Calculated properties

We ran GW (G₀W₀@r2SCAN) on BAl3P2As2 (#25) and found that its calculated smallest direct gap is 1.566 eV.